First-principles data

Pd3CoPtNi5 (Pm)
functional: PET-OMat-S (machine-learned potential)
lowest optical phonon at the zone centre (negative if imaginary): 74.72 cm⁻¹

C2H8Cl2N4Te2Zn (P-1)
functional: MACE-MPA-0+D3(BJ) (machine-learned potential)
lowest optical phonon at the zone centre (negative if imaginary): 25.17 cm⁻¹

Sr$_{2}$GeO$_{2}$S$_{2}$ (C2/m)
functional: DFT (PBEsol)
lowest optical phonon at the zone centre (negative if imaginary): -123.2 cm⁻¹
mean electronic relative permittivity: 5.636
long-wavelength refractive index (mean over directions): 2.374

GaCuSO (R3m)
functional: DFT (PBEsol)
lowest optical phonon at the zone centre (negative if imaginary): 79.19 cm⁻¹